r2SCAN+D3(BJ) predicts that a neutral Br-site vacancy (5-fold site) in Br2FKSn [P21/m] (30-atom cell, from the pure elements) has a ΔEf of 3.2 eV.
PET-OMat-S+D3(BJ) (machine-learned potential) predicts that a neutral Al-site vacancy (site 2 of 4) in Al4As3InP2 [Cm] (30-atom cell, from the pure elements) has a ΔEf of 4.2 eV.
DFT-PBEsol gives a neutral In vacancy in SrInP [P3m1] (27-atom cell, from the pure elements) (remark: doubtful) a ΔEf of 1.3 eV.
DFT-r2SCAN predicts that a neutral In-site vacancy (next to 3 As and 1 Sb) in As2In4NSb [R3m] (32-atom cell, from the pure elements) has a ΔEf of 2.6 eV.
r2SCAN+D4 gives a neutral O interstitial in CuNaS [P63/mmc] (24-atom cell, from the pure elements) a ΔEf of -0.5 eV.
DFT-PBEsol predicts that a neutral P-site vacancy (site 3 of 5) in AsGaIn5P5 [Pmm2] (24-atom cell, from the pure elements) (remark: doubtful) has a ΔEf of 2.2 eV.
DFT-r2SCAN predicts that a neutral Sn-site vacancy (6-fold site) in Mn3S2Sn2 [R-3m] (28-atom cell, from the pure elements) (remark: doubtful: it includes the strain energy of another functional's geometry) has a ΔEf of 1.5 eV.
PET-OMat-S (machine-learned potential) gives a neutral Cr-site vacancy in spinel mercury chromium selenide (28-atom cell, from the pure elements) a ΔEf of 2.7 eV.
DFT-PBEsol gives a neutral Al-on-Ga antisite defect (site 3 of 4) in Al4AsGa4P7 [R3m] (48-atom cell, from the pure elements) a ΔEf of -0.3 eV.
PET-OMat-S (machine-learned potential) predicts that a neutral As-site vacancy (site 1 of 4) in Al7As4GaSb4 [R3m] (48-atom cell, from the pure elements) has a ΔEf of 3.8 eV.
MS0 predicts that a neutral V vacancy (11-fold site) in HfV6P4 [P-6m2] (33-atom cell, from the pure elements) (remark: doubtful: it includes the strain energy of another functional's geometry) has a ΔEf of 2.5 eV.
N12 predicts that a neutral S-site vacancy (next to 3 Hf) in HfS2SnTe2 [P3m1] (24-atom cell, from the pure elements) (remark: doubtful: it includes the strain energy of another functional's geometry) has a ΔEf of 4.1 eV.
DFT-r2SCAN predicts that a neutral Co-site vacancy (site 3 of 3) in Co9Hf2Zr [C2/m] (36-atom cell, from the pure elements) (remark: doubtful) has a ΔEf of 1.8 eV.
DFT-r2SCAN predicts that a neutral Se-site vacancy (6-fold site) in a sheet of Sb3Se4 (28-atom cell, Sb-rich) (remark: doubtful: it includes the strain energy of another functional's geometry) has a ΔEf of -1.4 eV.
DFT-PBEsol predicts that a neutral Si-on-Co antisite defect (next to 3 Ge, 8 Ni and 2 Si) in Co2Ge3Ni6Si [Pm] (24-atom cell, from the pure elements) has a ΔEf of 1.2 eV.
r2SCAN+D3(BJ) gives a neutral Pt-site vacancy (next to 3 Se and 3 Te) in ordered PtSe1.5Te0.5 [P1] (36-atom cell, from the pure elements) a ΔEf of 2.6 eV.
DFT-r2SCAN gives a neutral W-site vacancy in InO4W [Cmmm] (24-atom cell, from the pure elements) a ΔEf of 6.5 eV.
DFT-PBEsol gives a neutral Te-on-S antisite in La2ScTe2S2 [I4/mmm] (35-atom cell, from the pure elements) a ΔEf of 2.6 eV.
PET-OMAD-S (machine-learned potential) predicts that a neutral Hf vacancy in HfZnGa2 [P4/mmm] (32-atom cell, from the pure elements) has a ΔEf of 1.8 eV.
rSCAN predicts that a neutral N-site vacancy (next to 1 Nb and 3 Ta) in C2N2NbTa3 [P3m1] (32-atom cell, from the pure elements) (remark: doubtful: it includes the strain energy of another functional's geometry) has a ΔEf of 2.1 eV.
DFT-HSE06 predicts that a neutral Pd-site vacancy (site 3 of 3) in AlGa3La2Pd4 [P-4m2] (30-atom cell, from the pure elements) (remark: doubtful: it includes the strain energy of another functional's geometry) has a ΔEf of 2.4 eV.
DFT-r2SCAN gives a neutral Ca-site vacancy (next to 3 In, 3 Ir and 7 Sn) in Ca2InIr2Sn3 [Cm] (32-atom cell, from the pure elements) a ΔEf of 2.8 eV.
SevenNet-0 (machine-learned potential) predicts that a neutral Te-site vacancy (site 2 of 4) in Ge3STe2 [P1] (48-atom cell, from the pure elements) has a ΔEf of 0.8 eV.
DFT-r2SCAN predicts that a neutral Zn vacancy (site 1 of 2) in MgHgZn2Te4 [P3m1] (32-atom cell, from the pure elements) (remark: doubtful) has a ΔEf of 2.4 eV.
MACE-MPA-0 (machine-learned potential) predicts that a neutral vanadium-site vacancy in CuVZn6 [P4/mmm] (32-atom cell, from the pure elements) (remark: doubtful: it relaxed to a cell whose proportions differ from the given one's by over 8%) has a ΔEf of 0.2 eV.
DFT-HSE06 gives a neutral Cu-site vacancy (site 2 of 3) in Cu9In2Zr [R-3m] (36-atom cell, from the pure elements) (remark: doubtful: it includes the strain energy of another functional's geometry) a ΔEf of 1.2 eV.
r2SCAN+SOC predicts that a neutral Al-site vacancy (next to 6 Al, 2 Co and 6 Ru) in Al2CoRu [Pmm2] (24-atom cell, from the pure elements) has a ΔEf of 4.5 eV.
DFT-PBEsol predicts that a neutral Ru-on-Nb antisite defect (14-fold site) in MoNb3Ru2 [P4/mmm] (24-atom cell, from the pure elements) has a ΔEf of 1.1 eV.
r2SCAN+D3(BJ) predicts that a neutral Zn-on-Cu antisite defect (site 2 of 6) in ordered Mg0.75Zn0.25Cu2 [Cm] (36-atom cell, from the pure elements) (remark: doubtful: it includes the strain energy of another functional's geometry) has a ΔEf of -0.3 eV.
PET-OMat-S (machine-learned potential) gives a neutral Ga-on-P antisite defect (site 1 of 6) in Al2Ga3InP6 [Pmm2] (24-atom cell, from the pure elements) a ΔEf of 2.5 eV.
DFT-PBEsol gives a neutral Si-on-Cu antisite defect (next to 2 Cu and 1 Si) in Ca3Cu4Si2 [C2/m] (27-atom cell, from the pure elements) a ΔEf of -1.0 eV.
optB88-vdW gives a neutral W-site vacancy in NiTi2W [P4/mmm] (32-atom cell, from the pure elements) (remark: doubtful: it includes the strain energy of another functional's geometry) a ΔEf of 1.9 eV.